Within rVV10, Ge1 S2 Sn1 (Pmn2$_{1}$) is found to have a hole effective mass (harmonic mean over directions) of 0.367 mₑ, a Voigt–Reuss–Hill shear modulus of 18.42 GPa, a Hill-averaged Young's modulus of 46.16 GPa and a Hill-averaged Poisson ratio of 0.253. A sheet of H1 O3 P1 Sn1 (in-plane uniaxial ε = +0.75%, ⊥ shortest lattice translation) was studied in PBEsol, where its hole effective mass (harmonic mean over directions) equals 1.371 mₑ, its E$_{strain}$ equals -0.110 meV/atom and its σ$_{2D}$ (uniaxial, tensile positive) equals 0.060 N/m. Within r2SCAN+D4, Al4PN3 (Cm) is found to have a hole effective mass (harmonic mean over directions) of 0.398 mₑ. Within GLLB-SC, TiSiC2 (P3m1) (at 9 GPa) is found to have a hole effective mass (harmonic mean over directions) of 0.773 mₑ.